First-principles data

| crystal | space group | system | theory | remark | smallest-magnitude principal value of the ¹¹⁵In hyperfine tensor [MHz] | intermediate-magnitude principal value of the ¹¹⁵In hyperfine tensor [MHz] | largest-magnitude principal value of the ¹¹⁵In hyperfine tensor [MHz] |
|---|---|---|---|---|---|---|---|
| InGaZnO4 (IGZO) | P2/m, no. 10 | nearest-neighbor Li_Zn–Si_Ga pair, Ga and Zn ordered in rows, charge +1, spin 1/2, about C1 symmetry, nucleus: In with 6 O at 2.15 to 2.25 Å, 3.11 Å from the atom with the most spin | HSE06 hybrid DFT | the isotropic part lacks core polarization | -14.0 | -14.5 | -15.9 |